r2SCAN with HSE06's shift predicts that melt-quenched amorphous Pb-doped TeO2 (10 cation % Pb) (remark: a learned potential made the glass) has a theoretical Tauc gap of 3.56 eV and a refractive index at 633 nm of 2.217.
r2SCAN with HSE06's shift predicts that melt-quenched amorphous Al30.2B13.6O37.1N19.1 (remark: a learned potential made the glass) has a theoretical Tauc gap of 5.32 eV and a refractive index at 633 nm of 1.768.
r2SCAN with HSE06's shift predicts that melt-quenched amorphous Si36.8Al5O12.2N46 (remark: a learned potential made the glass) has a theoretical Tauc gap of 4.88 eV and a refractive index at 633 nm of 1.960.
r2SCAN with HSE06's shift gives amorphous Ge48As14Te30Se8 (remark: a learned potential made the glass; this method failed a lab check: Tauc gap, between like materials) a theoretical Tauc gap of 0.396 eV.
r2SCAN with HSE06's shift predicts that amorphous Al92Sc8 oxide (remark: a learned potential made the glass) has a theoretical Tauc gap of 6.12 eV and a refractive index at 633 nm of 1.708.
r2SCAN with HSE06's shift gives amorphous Sn65Al19Si16 oxide (remark: a learned potential made the glass) a theoretical Tauc gap of 2.78 eV and a refractive index at 633 nm of 1.915.
r2SCAN with HSE06's shift predicts that melt-quenched amorphous Hf-Al-Sc-Zr-O (cation ratio Hf:Al:Sc:Zr = 51:23:18:8) (remark: a learned potential made the glass) has a theoretical Tauc gap of 5.51 eV and a refractive index at 633 nm of 2.028.
r2SCAN with HSE06's shift gives amorphous Ta82Zn18 oxide (remark: a learned potential made the glass) a theoretical Tauc gap of 4.70 eV and a refractive index at 633 nm of 2.093.